LAK on r2SCAN geometries predicts that an In atom (bonded to 5 O at 2.08 to 2.20 Å) in amorphous ternary oxide containing indium and zinc in a mole ratio of 5 to 1 (quenched sample no. 6, free of defects) (remark: such values missed their lab check, which had only other elements; a learned potential made the glass) has a nuclear quadrupole interaction constant C_Q(¹¹⁵In) of 219 MHz.

rev-vdW-DF2 predicts that the band of the O-H stretch of weakly hydrogen-bonded OH bonded to Si (the higher in wavenumber of 2 such; 2 modes per cell) at the reacting site before the step O-HfCl3* + glycol → O-HfCl2(OCH2CH2OH)* + HCl (earlier: HfCl4 binds at O-H and loses Cl as HCl) on low-cristobalite SiO$_2$(101) (single-silanol coverage: 4.9 nm⁻²) (slab model with a cell area of 1.6 nm²) has an average bond length for the stretching mode of 0.974 Å.

LDA gives Pca2₁ HfO$_2$ with 12.5% Y on cation sites, compensated by vacancies on 3.12% of O sites ((111) film, -2% biaxial strain, one Hf$_{28}$Y$_4$O$_{62}$ SQS) (remark: not checked against measurements) an a lattice parameter of 5.142 Å, a unit-cell dimension along the b axis of 4.990 Å and a c-axis length of 5.047 Å.

ωB97X-D3(BJ) predicts that the vapor-phase ligand metathesis of CrO$_2$Cl$_2$ with SiH$_2$Cl$_2$ giving CrH(O)$_2$Cl and SiHCl$_3$ has a length of the newly formed Si–Cl bond in the second product of 2.03 Å, a Si–Cl Mayer bond order in the second product (new bond) of 1.22 and a Hirshfeld partial charge q(Si) in the second product of 0.35 e.

r2SCAN gives an In atom (bonded to 5 O; 3.52 Å from the defect) at an O vacancy with one H 4.4 Å away (charge -1; as H on metal; the missing O was bonded to 3 In; the metals nearest to the vacant site are In at 1.5 Å, In at 2.2 Å, Ga at 2.5 Å, In at 2.7 Å and In at 3.5 Å) in amorphous In-Ga-Zn oxide (In:Ga:Zn = 3:1:2) (remark: such values missed their lab check, which had only other elements; a learned potential made the glass; it may ionize in a larger cell; metals trap two of the electrons, and in HSE06 such forms are almost never as stable as charge +1; includes a lasting rearrangement of the glass) a nuclear quadrupole interaction constant C_Q(¹¹⁵In) of -171 MHz and an EFG asymmetry parameter η of 0.89.

r2SCAN gives In on Al's site near the interface of amorphous Al2O3 on amorphous InGaZnO4 (0.4 Å into the amorphous Al2O3 from interface 2, at a site bonded to 4 O) (remark: one site in one model; shallow levels aren't counted) a stable charge state across the a-InGaZnO$_4$ band gap of 0.00 e.

harmonic transition-state theory on optB88-vdW//rev-vdW-DF2 gives the surface reaction HCOOH_ads → HCO_ads + OH_ads over Rh(100) (remark: the same calculation in rev-vdW-DF2 missed its lab check on barriers) a log10(k$_f$/s⁻¹) at 200 °C of 8.6, a log10(k$_f$/s⁻¹) at 300 °C of 9.1, a log10(k$_f$/s⁻¹) at 400 °C of 9.4, a log10 of the reverse reaction rate per site in s⁻¹ at unit coverages and 300 °C of 3.9 and a base-10 logarithm of the reactive sticking coefficient at 300 °C of -0.4.

HSE06//r2SCAN+rVV10 predicts that the removal of one surface atom as Ge(g) on initially clean Ge(100)-p(2×2) with buckled dimers after adsorption of 6.3 S atoms per nm² (in-plane supercell area: 1.28 nm2) (remark: not checked against measurements; a rebuilt layer, which a real surface needn't reach; an upper bound) has a minimum removal energy over the sites sampled, any ligands coming from the surface of 4.67 eV.

transition-state theory on r2SCAN+rVV10 with PBEsol's prefactor predicts that a single Sb adatom at a B step (with a triangular microfacet) of Ru(0001) (remark: this method missed its lab check on barriers; the slab's magnetism may be an artefact) has a per-path rate constant for interlayer hopping down the step at 25 °C of 9.2 s⁻¹, a per-path rate constant for interlayer hopping down the step at 100 °C of 1700 s⁻¹, a per-path rate constant for interlayer hopping down the step at 250 °C of 630000 s⁻¹ and a per-path rate constant for interlayer hopping down the step at 400 °C of 1.7e+07 s⁻¹.

r2SCAN+rVV10 on r2SCAN geometries gives the recoil ejection of W from the surface of initially bare W(110), then modified (added H: 1.2 per nm²) (kick along the outward normal to the W atom, which has 10 W-W and 1 W-H bonds to the surface and lies 1.10 Å below the highest atom, 0.85 nm² cell at 0 K) (remark: the same calculation in r2SCAN missed its lab check on differences between elements' cohesive energies; the free atom's calculated spin isn't the real one's) an E$_{removal}$ (neutral W to infinite separation, unrelaxed) of 10.43 eV.

r2SCAN predicts that Tc on Cd's site in zinc-blende CdTe (F-43m) (net spin 4 μB at charge +1 and 5 μB at charge 0) (remark: the spin is unsure) has a generalized coordinate change ΔQ, charge states +1/0 of 6.01 amu^½ Å and a largest atomic displacement between the +1 and 0 charge states of 0.17 Å.

TASK on r2SCAN+rVV10 geometries predicts that 2H-MoTe$_2$ (P63/mmc) with a substitutional N_Te density of 2.6×10²⁰ cm⁻³ (1% of the Te sublattice) (neutral dopants periodically arranged in the layered bulk, cell fixed to the undoped r2SCAN+rVV10 one, spin-orbit interaction omitted) (remark: not checked against measurements; its carriers are neither clearly free nor bound; the valence band edge is ill-defined) has a dopant-induced shift ΔE of the lowest-lying sublevel of the minority-spin valence-band edge of -0.111 eV, a lowest E$_v$ sublevel spectral weight (minority spin) of 57 %, a minority-spin VB edge shift (doped − undoped), second-lowest split level of 0.320 eV and a spectral weight of the second-lowest minority-spin level derived from the valence-band edge of 35 %.

PBEsol ΔSCF on r2SCAN+rVV10 geometries gives a surface As atom (bonded to 3 Ga, and to Si of the adsorbate; 0.4 Å below the adsorbate-free surface's top heavy atom) beside reacted SiH2I2 (split into H2ISi (on As) and I (on Ga)) on clean (110)-oriented GaAs surface (surface coverage 0.74 nm⁻²) (remark: its lab check passed, but had no case like this; other products may be lower) an As 3d5/2 binding energy shift relative to the substrate peak of 0.51 eV.

r2SCAN predicts that aluminum at the Σ7 (321)[$\bar{1}$11] symmetric tilt grain boundary in fcc iridium (solute on the Ir site 1.4 Å away from the interface plane, boundary area of 0.83 nm² per solute atom) (remark: this method missed its lab check) has an energy change on moving the solute from a substitutional site in bulk Ir to the segregation site of 0.12 eV.

DD-PBE0 on HSE06 geometries predicts that the C-C pair (C$_{\mathrm{B}}$–C$_{\mathrm{B}}$) in BN (No. 216) (charge +1, spin 1/2, about Cs symmetry, nucleus: N with 1 C at 1.45 Å and 3 B at 1.57 to 1.60 Å, 1.45 Å from the atom with the most spin) has an a$_{iso}$(¹⁴N) of -5.78 MHz, a dipolar hyperfine coupling T of ¹⁴N (A∥ = A$_{iso}$ + 2T) of 1.29 MHz, a ¹⁴N NQCC of 2.41 MHz and an atomic spin population (Voronoi partitioning) of 0.009 electrons.

r2SCAN predicts that an O atom (neighbours Ga at 1.88 Å (which has 4 O), Ga at 1.91 Å (3 O), Ga at 1.95 Å (4 O); 2.7 Å from the defect) at an O vacancy holding one H (charge 0; as H on metal; the missing O was bonded to 3 Ga; nearest metals Ga at 1.9 Å, Ga at 2.1 Å, Ga at 2.1 Å, Ga at 3.1 Å and Ga at 3.6 Å) in am-Ga$_2$O$_3$ (remark: a learned potential made the glass; this form is never the stable one in HSE06) has a l = 0 component of the spin population in the atom's PAW augmentation sphere of 0.014 electrons and a p spin population ρ$_p$ inside the atom's PAW sphere of 0.038 electrons.